Relaxed structures from a DFT study of the reaction Si-H + HCl → Si-Cl + H2 of one molecule with one Si-H bond in hydrogenated amorphous silicon carbonitride (SiCN:H) with 21% H (modelled as Si46N32C26H28)

They can include metastable forms, forms that only their symmetry keeps from distorting, and reference structures, such as a clean host or a free molecule. Many lattices were held, and may come from another functional. Learned potentials proposed many of the starting structures, and made any amorphous part.

A cell of the film with the gas or its products, at a minimum along the reaction's path (26 C, 1 Cl, 29 H, 32 N and 46 Si atoms), relaxed in r2SCAN+rVV10:
134
Lattice="11.1336 0.1343 0.0898 0.134 11.1444 -0.0813 0.0886 -0.0813 11.3627" pbc="T T T"
C 9.492 6.252 0.182
H 4.311 6.608 0.236
H 1.134 1.568 0.301
H 10.183 5.448 0.448
Si 7.728 5.904 0.442
H 8.546 1.437 0.534
C 10.934 10.1 0.507
C 4.788 10.628 0.492
Si 1.541 10.309 0.625
N 6.958 7.425 0.86
Si 3.486 1.044 1.017
Si 6.228 3.49 1.04
C 9.666 7.54 1.032
C 1.623 0.934 1.051
C 8.217 10.225 1.054
Si 6.646 11.16 1.135
Si 4.085 8.85 1.274
N 7.577 4.526 1.509
N 6.4 1.824 1.575
Si 7.998 8.52 1.651
H 4.944 5.344 1.881
H 1.01 6.174 1.944
Si 9.823 10.577 1.856
C 2.444 9.421 2.017
H 3.946 3.938 2.173
C 4.983 4.293 2.22
N 10.241 0.954 2.605
Si 10.105 7.247 2.704
N 6.299 10.859 2.739
Si 0.905 1.24 2.755
C 3.753 1.277 2.83
N 0.497 6.359 2.806
N 4.804 8.23 2.764
Si 5.538 1.248 3.016
Si 8.406 4.61 3.106
N 1.639 2.98 3.244
N 9.867 3.741 3.213
N 10.444 9.096 3.15
Si 3.227 10.704 3.341
N 8.819 6.273 3.418
Si 1.114 9.267 3.407
Si 5.856 9.453 3.483
C 7.531 8.661 3.644
Si 9.667 2.062 3.74
C 1.459 10.992 3.9
Si 3.078 2.488 4.143
Si 0.3 3.75 4.112
Si 5.52 4.55 4.058
N 3.018 6.147 4.086
H 10.064 9.318 4.082
H 8.135 9.465 4.079
Si 4.321 7.285 4.191
Si 1.366 6.548 4.256
Si 7.59 7.005 4.446
C 5.834 6.329 4.507
C 4.512 10.198 4.545
C 7.239 3.97 4.584
N 5.742 1.551 4.657
N 11.02 2.345 4.808
N 1.271 8.204 4.773
N 8.653 1.454 5.047
C 4.202 3.787 5.222
Si 7.133 2.22 5.326
C 0.925 5.137 5.433
Si 4.508 0.648 5.52
N 2.892 1.412 5.531
Si 2.903 5.056 5.479
H 5.779 6.174 5.6
Si 1.457 0.369 5.724
N 8.187 6.487 6.036
C 3.893 7.949 6.046
Si 9.989 2.03 6.112
H 10.041 4.406 6.051
H 6.409 8.909 6.129
Si 4.988 9.396 6.128
Si 7.776 4.78 6.267
Si 2.126 8.525 6.292
C 9.365 3.762 6.628
N 11.16 0.912 6.749
H 4.197 7.136 6.713
N 2.23 10.21 6.665
H 3.15 5.625 6.824
H 7.811 7.031 6.817
H 10.127 9.385 6.944
N 6.472 2.184 6.969
Si 5.273 3.475 7.041
C 5.012 11.029 7.049
Si 0.565 5.825 7.385
N 6.441 4.718 7.495
H 8.681 0.066 7.579
C 1.059 7.685 7.634
Si 3.331 10.871 7.89
Si 6.299 0.749 7.96
H 1.601 4.992 8.049
H 2.425 2.066 8.088
Si 10.797 9.095 8.246
Si 0.35 0.855 8.334
C 8.023 0.256 8.442
Si 9.777 3.874 8.379
N 4.367 3.168 8.486
H 1.719 7.573 8.518
C 2.15 1.148 8.614
H 3.574 3.795 8.639
N 10.333 5.521 8.621
N 10.434 2.317 8.831
N 3.924 9.807 9.109
N 11.108 10.658 9.079
N 8.327 3.533 9.236
Si 6.91 4.504 9.281
Si 8.801 1.864 9.418
C 9.606 8.351 9.496
N 5.627 0.888 9.596
H 2.355 1.322 9.674
Si 9.251 6.541 9.669
H 3.218 9.406 9.722
Si 8.324 9.853 9.653
C 7.341 6.139 9.948
N 6.662 9.261 9.945
Si 4.956 2.437 9.982
H 0.736 4.996 10.066
Si 5.269 10.404 10.063
H 3.756 7.624 10.386
N 6.051 3.614 10.617
Si 6.335 7.647 10.644
Si 10.098 10.892 10.561
H 0.804 7.551 10.727
H 2.27 9.791 10.747
Cl 1.703 4.818 10.928
C 9.362 1.452 11.098
N 3.817 2.204 11.219
C 4.501 7.541 11.184
Si 10.661 8.379 11.162
H 3.145 2.959 11.346
H 10.08 2.232 11.366

A cell of the film with the gas or its products, at a minimum along the reaction's path (26 C, 1 Cl, 29 H, 32 N and 46 Si atoms), relaxed in r2SCAN+rVV10:
134
Lattice="11.1336 0.1343 0.0898 0.134 11.1444 -0.0813 0.0886 -0.0813 11.3627" pbc="T T T"
H 3.079 3.09 0.086
C 9.442 6.161 0.193
H 4.253 6.569 0.262
H 10.153 5.369 0.445
Si 7.686 5.817 0.439
C 11.01 9.998 0.446
H 1.056 1.608 0.484
C 4.756 10.602 0.525
H 8.694 1.302 0.554
Si 1.567 10.368 0.706
N 6.898 7.311 0.886
C 8.154 10.077 0.865
Si 6.2 3.421 1.05
C 9.61 7.459 1.045
Si 3.429 1.049 1.079
Si 6.608 11.096 1.117
C 1.548 0.977 1.235
Si 4.068 8.814 1.283
N 7.54 4.452 1.515
N 6.407 1.758 1.575
Si 7.944 8.411 1.635
Si 9.827 10.451 1.774
H 4.933 5.275 1.897
H 1.001 6.236 1.936
C 2.449 9.397 2.046
H 3.918 3.888 2.211
C 4.961 4.226 2.241
N 10.145 0.791 2.603
Si 10.078 7.16 2.708
N 6.382 10.801 2.748
N 0.463 6.258 2.806
N 4.792 8.18 2.77
C 3.781 1.233 2.874
Si 0.823 1.22 2.967
Si 5.568 1.18 3.032
Si 8.368 4.548 3.095
N 10.432 9.046 3.092
N 9.826 3.672 3.157
N 1.712 2.994 3.334
N 8.795 6.201 3.424
Si 1.112 9.219 3.407
Si 3.234 10.662 3.364
Si 5.86 9.399 3.48
Si 9.55 1.976 3.631
C 7.534 8.597 3.626
H 10.035 9.306 4.007
C 1.475 10.914 3.96
Si 0.291 3.706 4.067
Si 5.507 4.495 4.077
N 2.994 6.084 4.101
H 8.133 9.404 4.063
Si 3.119 2.448 4.199
Si 4.3 7.227 4.195
Si 1.336 6.474 4.256
C 5.82 6.279 4.515
Si 7.576 6.945 4.45
N 10.999 2.203 4.59
C 7.227 3.909 4.588
C 4.538 10.141 4.553
N 5.76 1.485 4.673
N 1.245 8.139 4.75
N 8.633 1.392 5.027
C 4.211 3.742 5.269
Si 7.128 2.163 5.359
C 0.878 5.061 5.429
Si 4.55 0.577 5.55
Si 2.87 4.988 5.493
N 2.939 1.34 5.572
H 5.77 6.125 5.608
Si 1.534 0.278 5.764
Si 10.024 1.958 5.994
H 10.067 4.355 6.044
N 8.192 6.422 6.026
C 3.865 7.882 6.046
H 6.397 8.794 6.121
Si 4.988 9.313 6.14
Si 7.792 4.712 6.252
Si 2.09 8.446 6.281
N 0.105 0.826 6.602
C 9.399 3.662 6.572
H 4.164 7.056 6.698
N 2.244 10.121 6.701
H 3.078 5.563 6.843
H 7.839 6.957 6.823
N 6.458 2.114 6.995
H 9.938 9.305 6.955
Si 5.274 3.423 7.053
C 5.044 10.941 7.073
Si 0.465 5.765 7.358
N 6.462 4.653 7.49
C 0.944 7.609 7.543
H 8.824 11.078 7.751
Si 3.359 10.787 7.919
Si 6.307 0.688 8.027
H 1.495 4.963 8.079
H 2.503 2 8.156
Si 10.7 9.031 8.209
Si 0.367 0.861 8.285
Si 9.751 3.813 8.344
H 1.577 7.448 8.427
N 4.355 3.149 8.499
N 10.189 5.494 8.516
C 7.997 0.235 8.635
C 2.169 1.075 8.63
H 3.568 3.787 8.624
N 10.44 2.285 8.823
N 11.105 10.637 8.946
N 3.956 9.726 9.132
N 8.323 3.473 9.244
Si 6.903 4.439 9.285
Si 8.825 1.819 9.466
H 1.483 9.304 9.497
N 5.547 0.845 9.623
C 9.643 8.282 9.585
H 2.328 1.207 9.706
Si 9.224 6.465 9.673
H 1.717 8.636 9.718
H 3.268 9.271 9.715
Si 4.906 2.396 10.005
C 7.307 6.079 9.953
N 6.645 9.192 10.008
Si 8.356 9.808 10.026
Si 5.265 10.346 10.101
H 3.747 7.586 10.393
Si 10.267 10.876 10.473
N 6.029 3.553 10.63
Si 6.298 7.575 10.662
H 2.483 10.16 10.878
Cl 1.234 6.812 10.979
C 9.492 1.403 11.113
N 3.752 2.196 11.249
C 4.475 7.495 11.199
Si 10.668 8.257 11.198
H 10.168 2.208 11.41

A cell of the film after the reaction, with the volatile product taken out (26 C, 1 Cl, 27 H, 32 N and 46 Si atoms), relaxed in r2SCAN+rVV10:
132
Lattice="11.1336 0.1343 0.0898 0.134 11.1444 -0.0813 0.0886 -0.0813 11.3627" pbc="T T T"
H 3.098 3.086 0.094
C 9.468 6.168 0.193
H 4.259 6.553 0.239
H 1.07 1.555 0.412
H 10.194 5.386 0.438
Si 7.71 5.81 0.439
C 10.955 10.019 0.493
C 4.735 10.584 0.51
H 8.664 1.317 0.559
Si 1.542 10.302 0.676
N 6.914 7.303 0.884
C 8.142 10.085 0.888
Si 6.21 3.415 1.043
Si 3.433 1.025 1.054
C 9.619 7.462 1.051
Si 6.589 11.088 1.108
C 1.563 0.923 1.161
Si 4.06 8.796 1.279
N 7.559 4.439 1.512
N 6.393 1.749 1.565
Si 7.944 8.412 1.641
Si 9.796 10.475 1.81
H 4.947 5.276 1.889
H 1.01 6.252 1.948
C 2.436 9.375 2.039
H 3.93 3.888 2.198
C 4.973 4.226 2.233
N 10.157 0.825 2.612
Si 10.076 7.169 2.717
N 6.353 10.795 2.737
N 0.467 6.277 2.814
N 4.79 8.173 2.766
Si 0.836 1.2 2.894
C 3.765 1.222 2.855
Si 5.553 1.176 3.023
Si 8.378 4.543 3.102
N 10.415 9.046 3.122
N 9.839 3.673 3.187
N 1.678 2.962 3.294
N 8.794 6.2 3.425
Si 1.099 9.211 3.411
Si 3.222 10.651 3.353
Si 5.849 9.395 3.477
C 7.524 8.596 3.631
Si 9.582 1.986 3.682
C 1.46 10.917 3.939
H 10.03 9.289 4.047
Si 0.291 3.693 4.093
Si 5.51 4.489 4.072
N 2.994 6.084 4.097
H 8.122 9.403 4.068
Si 3.101 2.437 4.174
Si 4.301 7.223 4.193
Si 1.339 6.478 4.267
C 5.818 6.272 4.514
Si 7.573 6.942 4.452
C 4.522 10.138 4.546
C 7.228 3.903 4.59
N 5.75 1.48 4.666
N 11.005 2.22 4.669
N 1.242 8.14 4.766
N 8.633 1.388 5.047
C 4.204 3.734 5.248
Si 7.122 2.156 5.354
C 0.899 5.065 5.447
Si 4.53 0.576 5.541
Si 2.881 4.989 5.491
N 2.917 1.343 5.553
H 5.766 6.118 5.607
Si 1.5 0.29 5.748
Si 10.009 1.957 6.043
N 8.185 6.421 6.029
C 3.867 7.883 6.042
H 10.069 4.349 6.059
H 6.396 8.805 6.112
Si 4.984 9.316 6.131
Si 7.791 4.71 6.259
Si 2.098 8.46 6.288
N 0.071 0.78 6.634
C 9.392 3.672 6.596
H 4.165 7.063 6.701
N 2.239 10.138 6.679
H 3.111 5.558 6.84
H 7.832 6.958 6.825
N 6.454 2.109 6.992
H 10.026 9.339 6.988
Si 5.273 3.418 7.052
C 5.032 10.939 7.067
Si 0.515 5.786 7.416
N 6.459 4.648 7.493
C 1.006 7.646 7.609
H 8.826 11.084 7.731
Si 3.341 10.794 7.904
Si 6.299 0.682 8.017
H 2.496 2.011 8.102
H 1.548 4.973 8.118
Si 0.38 0.845 8.31
Si 10.759 9.051 8.256
Si 9.768 3.82 8.361
N 4.357 3.144 8.497
N 10.228 5.498 8.543
H 1.669 7.549 8.488
C 7.998 0.231 8.619
C 2.181 1.098 8.609
H 3.563 3.772 8.624
N 10.446 2.277 8.834
N 11.183 10.619 9.029
N 3.897 9.712 9.121
N 8.334 3.48 9.249
Si 6.91 4.439 9.284
Si 8.824 1.823 9.468
N 5.537 0.827 9.615
C 9.628 8.301 9.58
H 2.361 1.253 9.677
Si 9.239 6.476 9.677
H 3.179 9.299 9.71
Si 4.912 2.388 9.999
C 7.325 6.076 9.953
N 6.633 9.193 9.998
Si 8.347 9.822 9.972
Si 5.232 10.325 10.084
H 3.776 7.594 10.377
Si 10.251 10.885 10.503
N 6.039 3.543 10.622
Si 6.311 7.57 10.663
H 2.316 9.923 10.784
Cl 1.274 7.042 10.884
C 9.469 1.415 11.123
N 3.764 2.191 11.246
C 4.488 7.484 11.192
Si 10.627 8.302 11.203
H 10.142 2.222 11.422

A cell of the film after the reaction, with the volatile product taken out (26 C, 1 Cl, 27 H, 32 N and 46 Si atoms), relaxed in r2SCAN+rVV10:
132
Lattice="11.1336 0.1343 0.0898 0.134 11.1444 -0.0813 0.0886 -0.0813 11.3627" pbc="T T T"
H 3.118 3.062 0.082
C 9.475 6.175 0.202
H 4.296 6.558 0.225
H 1.108 1.527 0.342
H 10.197 5.389 0.448
H 8.562 1.35 0.548
Si 7.716 5.832 0.457
C 10.94 10.024 0.508
C 4.773 10.578 0.504
Si 1.543 10.272 0.639
N 6.941 7.347 0.884
Si 3.462 1.002 1.035
C 1.596 0.895 1.093
Si 6.216 3.424 1.055
C 9.627 7.465 1.066
C 8.201 10.141 1.052
Si 6.635 11.095 1.146
Si 4.077 8.795 1.28
N 7.56 4.458 1.527
N 6.397 1.759 1.588
Si 7.973 8.444 1.674
H 4.937 5.28 1.895
Si 9.814 10.498 1.86
H 1.014 6.25 1.954
C 2.441 9.373 2.024
H 3.931 3.883 2.196
C 4.97 4.23 2.235
N 10.217 0.874 2.611
Si 10.085 7.174 2.732
Si 0.879 1.188 2.804
C 3.748 1.224 2.845
N 0.474 6.279 2.823
N 4.79 8.17 2.775
N 6.295 10.795 2.752
Si 5.532 1.185 3.029
Si 8.387 4.544 3.12
N 9.849 3.675 3.214
N 10.432 9.041 3.151
N 1.641 2.934 3.266
Si 3.219 10.649 3.35
N 8.803 6.204 3.444
Si 1.107 9.21 3.41
Si 5.842 9.391 3.495
Si 9.636 1.994 3.727
C 7.518 8.595 3.66
C 1.453 10.928 3.918
Si 0.287 3.69 4.117
Si 5.507 4.487 4.074
N 3 6.083 4.104
H 10.056 9.273 4.083
H 8.122 9.399 4.095
Si 3.075 2.433 4.162
Si 4.304 7.222 4.202
Si 1.346 6.481 4.274
C 5.818 6.267 4.521
Si 7.572 6.94 4.467
C 7.225 3.905 4.597
C 4.502 10.138 4.556
N 5.734 1.487 4.67
N 11.008 2.263 4.775
N 1.26 8.145 4.769
N 8.637 1.383 5.047
C 4.193 3.729 5.242
Si 7.122 2.155 5.34
Si 4.502 0.585 5.535
N 2.888 1.351 5.546
Si 2.884 4.992 5.499
C 0.906 5.07 5.454
H 5.761 6.111 5.614
Si 1.46 0.302 5.739
N 8.174 6.42 6.048
Si 9.983 1.958 6.095
H 10.039 4.333 6.065
C 3.877 7.887 6.052
H 6.395 8.839 6.136
Si 4.976 9.331 6.139
Si 7.774 4.711 6.277
Si 2.109 8.465 6.288
C 9.36 3.677 6.625
H 4.174 7.072 6.717
N 2.224 10.146 6.677
N 11.161 0.865 6.751
H 3.126 5.558 6.847
H 7.809 6.958 6.839
N 6.464 2.118 6.983
H 10.073 9.325 6.979
Si 5.268 3.414 7.053
C 5.008 10.963 7.063
Si 0.529 5.776 7.422
N 6.439 4.652 7.508
H 8.808 11.143 7.543
C 1.034 7.636 7.614
Si 3.326 10.803 7.904
Si 6.29 0.687 7.982
H 2.438 2 8.096
H 1.56 4.96 8.124
Si 0.348 0.811 8.336
Si 10.789 9.038 8.256
Si 9.762 3.819 8.378
C 8.013 0.199 8.484
N 4.358 3.113 8.496
H 1.704 7.535 8.485
C 2.15 1.087 8.622
H 3.547 3.72 8.624
N 10.245 5.486 8.561
N 10.431 2.265 8.845
N 3.919 9.733 9.118
N 11.118 10.606 9.076
N 8.319 3.471 9.249
Si 6.904 4.445 9.294
Si 8.803 1.809 9.438
C 9.628 8.283 9.539
N 5.598 0.83 9.611
H 2.347 1.26 9.684
Si 9.248 6.466 9.68
H 3.217 9.308 9.717
Si 8.33 9.802 9.714
Si 4.938 2.383 9.997
C 7.334 6.08 9.963
N 6.663 9.204 9.971
Si 5.259 10.341 10.079
H 3.797 7.599 10.373
N 6.039 3.554 10.631
Si 10.132 10.844 10.555
Si 6.338 7.585 10.665
H 2.297 9.851 10.75
Cl 1.258 7.056 10.873
C 9.378 1.391 11.115
N 3.791 2.172 11.236
C 4.513 7.494 11.186
Si 10.605 8.312 11.209
H 10.08 2.18 11.395
